Calculated properties

According to DFT-HSE06, Al substituting for Hf at the (100) twin boundary in monoclinic HfO$_2$ (charge -1, one solute atom per 1.10 nm²) (remark: not checked against measurements; no finite-size charge correction) has a segregation energy from a substitutional site in bulk HfO2 (negative if bound) (most stable site) of -0.07 eV.